Computed values

tetragonal IrRuSnZn(110) (#99), t_film = 6.6 Å | PBEsol | DOS within ~0.2 eV of EF: 0.985 states/eV per atom
AuAl (Pnma), (001) surface, 9.4 Å film | PBEsol | DOS within ~0.2 eV of EF: 0.327 states/eV per atom
monoclinic AgCuIn₆(110) (#12), t_film = 3.9 Å | r2SCAN | DOS within ~0.2 eV of EF: 0.433 states/eV per atom
PtNiGe2 (P21/m), (010) surface, 7.2 Å film | PBE | DOS within ~0.2 eV of EF: 0.502 states/eV per atom